First-principles data

Compound; Case; Method; Remark; Hafnium 4f7/2 core-electron binding energy shift (ΔCEBE) from the same level in the substrate [eV]
(-111)-oriented monoclinic HfO2 after surface hydroxylation (2.3 × 10¹⁴ terminal and 2.3 × 10¹⁴ bridging OH groups/cm²); "surface Hf atom (bonded to 6 O, and to Cl of the adsorbate; 1.6 Å below the adsorbate-free surface's top heavy atom) beside intact adsorbed SiMe3Cl, areal coverage of 0.76 per square nanometer"; HSE06 ΔSCF on r²SCAN+rVV10 geometries; "its lab check passed, but had no case like this; at best metastable, as a reacted form is lower; less sure for a transition metal in a compound"; 0.32